Simulation summary

| formula | space group | system | method | remark | result |
|---|---|---|---|---|---|
| HfZrO4 | Pc | La on Zr's site, net spin 1 μB at charge 0 and 0 μB at charge -1 | HSE06 hybrid DFT | the same atoms are lower as another defect; the host also self-traps holes; such energies were too low in their lab check | E_opt (vertical), hole photoionization to the valence band from charge 0 2.32 eV |
| monoclinic HfO2 | P2_1/c | Sr substituting for Hf paired with a vacant O site, on the O site with 3 Hf neighbours at a mean 2.08 Å, net spin 0 μB at charge +2 and 1 μB at charge +1, in a metastable form at charge +2 | HSE06 hybrid DFT | may be a broken-symmetry spin state; one charge is never the lowest (negative U); the host also self-traps holes; such energies were too low in their lab check | E_opt (vertical), hole photoionization to the valence band from charge +2 1.54 eV |
| beta-Ga2O3 | - | C substituting for O paired with a vacant O site, on the O site with 4 Ga neighbours at a mean 2.01 Å and the O site with 3 Ga neighbours at a mean 1.87 Å, net spin 0 μB at charge +2 and 1 μB at charge +1, in a metastable form at charge +1 | HSE06 hybrid DFT | one charge is never the lowest (negative U); such energies were too low in their lab check | vertical optical transition energy for electron ionization at q = +1 3.01 eV |
| alpha-Al2O3 | - | Si substituting for Al paired with interstitial H, net spin 1 μB at charge -1 and 0 μB at charge -2, in a metastable form at charge -1 | r2SCAN meta-GGA | it has rearranged away from the named sites; such energies were too low in their lab check | vertical optical transition energy for electron ionization at q = -2 3.51 eV; vertical photoluminescence energy for hole capture at charge -2 3.64 eV |
| bixbyite In2O3 | Ia-3 | Sn substituting for In paired with a vacant In site, on the In site with 6 O neighbours at a mean 2.18 Å and the In site with 6 O neighbours at a mean 2.19 Å, net spin 1 μB at charge -1 and 0 μB at charge -2, in a metastable form at charge -2 | HSE06 hybrid DFT | one charge is never the lowest (negative U); such energies were too low in their lab check | vertical optical transition energy for electron ionization at q = -2 1.87 eV |
| anatase TiO2 | - | vacant Ti site, net spin 2 μB at charge 0 and 1 μB at charge -1, in a metastable form at charge -1 | DD-r2SCAN | one charge is never the lowest (negative U); such values missed their lab check | vertical optical transition energy for electron ionization at q = -1 3.27 eV |
| A-type La2O3 | - | Ge substituting for La, net spin 0 μB at charge +1 and 1 μB at charge 0 | HISS | one charge is never the lowest (negative U); such values missed their lab check | vertical optical transition energy for electron ionization at q = 0 3.32 eV |
| 4H-SiC | P63mc | O on C's site next to interstitial H, on the quasi-cubic site of C, net spin 1 μB at charge 0 and 0 μB at charge -1, in a metastable form at charge 0 | HISS | such values missed their lab check | vertical optical transition energy for electron ionization at q = -1 2.02 eV; vertical photoluminescence energy for hole capture at charge -1 1.66 eV |
| sinoite (Si2N2O) | - | Bi substituting for Si, net spin 0 μB at charge -1 and 1 μB at charge -2 | HISS | it has rearranged away from the named sites; one charge is never the lowest (negative U); such values missed their lab check | vertical optical transition energy for electron ionization at q = -2 2.14 eV; vertical photoluminescence energy for hole capture at charge -2 5.29 eV |
| quartz (SiO2) | P3_221 | Ge substituting for Si paired with Zr substituting for Si, net spin 0 μB at charge 0 and 1 μB at charge -1 | r2SCAN meta-GGA | the same atoms are lower as another defect; the pair isn't bound at some charges; such energies were too low in their lab check | vertical optical transition energy for electron ionization at q = -1 3.80 eV; vertical photoluminescence energy for hole capture at charge -1 2.81 eV |
| m-ZrO2 | - | Cl substituting for O, on the O site with 3 Zr neighbours at a mean 2.09 Å, net spin 0 μB at charge +1 and 1 μB at charge 0 | HSE06 hybrid DFT | such energies were too low in their lab check | vertical optical transition energy for electron ionization at q = 0 1.28 eV |
| beta-Si3N4 | - | B substituting for Si paired with a Si antisite on the N site, on the N site with 3 Si neighbours at a mean 1.73 Å, net spin 0 μB at charge 0 and 1 μB at charge -1 | r2SCAN meta-GGA | the same atoms are lower as another defect; one charge is never the lowest (negative U); such energies were too low in their lab check | vertical optical transition energy for electron ionization at q = -1 2.50 eV; vertical photoluminescence energy for hole capture at charge -1 2.49 eV; E_opt (vertical), hole photoionization to the valence band from charge 0 4.98 eV |
| Si-I | - | substitutional Sn paired with interstitial N, net spin 1 μB at charge 0 and 0 μB at charge -1, in a metastable form at charge 0 | r2SCAN meta-GGA | such energies were too low in their lab check | vertical optical transition energy for electron ionization at q = -1 0.19 eV; vertical photoluminescence energy for hole capture at charge -1 0.58 eV |
| w-AlN | - | As substituting for Al, net spin 1 μB at charge -3 and 0 μB at charge -4 | HSE06 hybrid DFT | one charge is never the lowest (negative U); an unsure charge correction; such energies were too low in their lab check | vertical optical transition energy for electron ionization at q = -4 0.93 eV; vertical photoluminescence energy for hole capture at charge -4 4.66 eV |
| tetragonal SrTiO3 | I4/mcm | Mo substituting for Ti, net spin 2 μB at charge 0 and 3 μB at charge -1 | r2SCAN meta-GGA | depends on the cell's size; may include a distortion of the host itself; such energies were too low in their lab check | vertical optical transition energy for electron ionization at q = -1 0.67 eV; vertical photoluminescence energy for hole capture at charge -1 1.64 eV |